Task: estimate the DFT-PBEsol result for Ca<sub>2</sub>N<sub>3</sub>Ru<sub>2</sub> (C2/m).
Answer: E<sub>form</sub> -0.39 eV per atom

Q: What does GAM give for RbS<sub>4</sub>Sc<sub>2</sub>Tl (P-6m2)?
A: The E<sub>form</sub> is -1.25 eV per atom.

Q: What does DFT-PBEsol give for dimagnesium tricarbide (Pnnm)?
A: The E<sub>form</sub> is 0.18 eV per atom.
In the lab, Mg2C3 (Pnnm) shows a formation enthalpy of 79.5 kJ/mol (298 K).

Q: What does r2SCAN+rVV10 give for Sn2GeTe6 (R-3)?
A: The E<sub>form</sub> is -0.07 eV per atom.

Q: What does DFT (r2SCAN) give for BaCuZn<sub>3</sub> (Pm-3m)?
A: The E<sub>form</sub> is -0.09 eV per atom.

Q: What does DFT-PBEsol give for ordered TaMo<sub>0.5</sub>W<sub>0.5</sub>N (P2<sub>1</sub>/m)?
A: The E<sub>form</sub> is -0.88 eV per atom.

Q: What does SevenNet-l3i5 (machine-learned potential) give for Cr<sub>5</sub>Cu (P4/mmm)?
A: The E<sub>form</sub> is 0.11 eV per atom.

Q: What does LAK give for CdPb<sub>2</sub>SeTe<sub>2</sub> (I4/mmm) (remark: doubtful: it includes the strain energy of another functional's geometry)?
A: The E<sub>form</sub> is -0.48 eV per atom.

Q: What does MACE-MPA-0 (machine-learned potential) give for Co<sub>7</sub>Pt<sub>2</sub>Y<sub>3</sub> (R-3m)?
A: The E<sub>form</sub> is -0.31 eV per atom.

Q: What does BEEF-vdW give for ordered W<sub>0.125</sub>Mo<sub>0.875</sub> (Fm-3m)?
A: The E<sub>form</sub> is 0.43 eV per atom.

Task: estimate the DFT-PBEsol result for HfO<sub>6</sub>Sc<sub>2</sub>Zn (P-6m2).
Answer: E<sub>form</sub> -2.96 eV per atom

Task: estimate the DFT-PBEsol result for Ba2MnO3 (P-3m1).
Answer: E<sub>form</sub> -1.96 eV per atom

Task: estimate the DFT (LDA) result for moly disilicide (Pnma).
Answer: E<sub>form</sub> -0.56 eV per atom
As measured, MoSi2 (I4/mmm) has a formation enthalpy of -132 kJ/mol.

Task: estimate the rVV10 result for PdPt<sub>2</sub>Se<sub>6</sub> (P-31c).
Answer: E<sub>form</sub> -0.32 eV per atom

Q: What does PET-OMat-S (machine-learned potential) give for ordered Hf<sub>0.5</sub>Ti<sub>0.5</sub>Te<sub>2</sub> (P-1) (remark: doubtful: it includes the strain energy of another functional's geometry)?
A: The E<sub>form</sub> is -0.75 eV per atom.

Task: estimate the MACE-MPA-0 (machine-learned potential) result for HgNTa<sub>3</sub> (Cmcm).
Answer: E<sub>form</sub> -0.33 eV per atom

Q: What does hybrid DFT (HSE06) give for GST-124 (I-4m2) (remark: doubtful: it includes the strain energy of another functional's geometry)?
A: The E<sub>form</sub> is 0.01 eV per atom.
Measurements on GeSb2Te4 (layered tetradymite-like, R-3m) find a formation enthalpy of -79.14 kJ/mol, or -0.1172 eV/atom (298 K, silver-saturated, extrapolated from 455-505 K, EMF of galvanic cells).

Task: estimate the DFT-PBEsol result for Al<sub>2</sub>Au<sub>2</sub>GeO<sub>6</sub> (C2/m).
Answer: E<sub>form</sub> -1.81 eV per atom

Q: What does DFT (r2SCAN) give for Pt<sub>7</sub>Ti (I4/mmm)?
A: The E<sub>form</sub> is -0.51 eV per atom.

Task: estimate the N12 result for B<sub>4</sub>Cr<sub>2</sub>InTa (Pmmm).
Answer: E<sub>form</sub> -0.52 eV per atom

Q: What does PET-OMat-S (machine-learned potential) give for Au<sub>5</sub>NiSb (P4/mmm)?
A: The E<sub>form</sub> is 0.07 eV per atom.

Task: estimate the DFT (r2SCAN) result for Cd<sub>5</sub>GaMn<sub>2</sub> (Pbam).
Answer: E<sub>form</sub> 0.05 eV per atom

Task: estimate the PET-OMAD-S (machine-learned potential) result for Ge<sub>3</sub>PdSr (I4mm).
Answer: E<sub>form</sub> -0.62 eV per atom

Task: estimate the DFT-PBEsol result for silver potassium manganese telluride (AgKMnTe2) (I-4m2).
Answer: E<sub>form</sub> -0.43 eV per atom

Task: estimate the DFT-PBEsol result for BaCa<sub>6</sub> (R-3).
Answer: E<sub>form</sub> 0.02 eV per atom

Task: estimate the SCAN result for AgH<sub>2</sub>NaS<sub>2</sub> (Pm) (remark: doubtful: it includes the strain energy of another functional's geometry).
Answer: E<sub>form</sub> -0.47 eV per atom

Q: What does r2SCAN+D3(BJ) give for Se<sub>4</sub>Sn<sub>3</sub>Te<sub>2</sub> (P-6m2)?
A: The E<sub>form</sub> is -0.12 eV per atom.

Q: What does vdW-DF-cx give for NiPt<sub>5</sub>Zn<sub>4</sub> (P4/mmm) (remark: doubtful: it includes the strain energy of another functional's geometry)?
A: The E<sub>form</sub> is -0.50 eV per atom.

Q: What does DFT (LDA) give for Ag<sub>4</sub>BaSn (F-43m) (remark: doubtful: it includes the strain energy of another functional's geometry)?
A: The E<sub>form</sub> is -0.21 eV per atom.

Task: estimate the DFT (r2SCAN) result for Ag<sub>5</sub>Cl<sub>4</sub>F (I4/mmm).
Answer: E<sub>form</sub> -0.69 eV per atom

Q: What does r2SCAN+rVV10 give for Hf<sub>2</sub>MoSe<sub>8</sub>Zr (C2/m) (remark: doubtful: the cell isn't fully relaxed)?
A: The E<sub>form</sub> is -1.24 eV per atom.

Q: What does MS2 give for KLa2NbO6 (C2/m) (remark: doubtful: it includes the strain energy of another functional's geometry)?
A: The E<sub>form</sub> is -3.22 eV per atom.